V_Si at the Pd-terminated (11-20) surface of Fe<sub>2</sub>P-type Pd<sub>2</sub>Si, ideal bulk truncation, energetically most favorable termination
functional: r²SCAN
remark: not checked against measurements; its lowest form is Pd vacancy plus Pd on Si's site; the vibrations may not be converged with the k-points; a lower path may exist; this ideal face wouldn't be stable in equilibrium; the crystal distorts easily, so it may depend on the cell; may be far off, as the crystal is nearly unstable
Vineyard attempt frequency (across [001]): 170 THz

Ti adatom on Si/Ti-terminated C54 TiSi2(100), ideal (unreconstructed) surface, lattice constants in order a < b < c
functional: r²SCAN
remark: not checked against measurements; a lower path may exist; may depend on the cell's size; may not be converged with the cell's size; uses lower magnetic states in which it wasn't relaxed; this ideal face wouldn't be stable in equilibrium; the path runs obliquely to this direction
Vineyard attempt frequency (along [0-11]): 220 THz
magnitude of the saddle's imaginary frequency (along [0-11]): 2.5 THz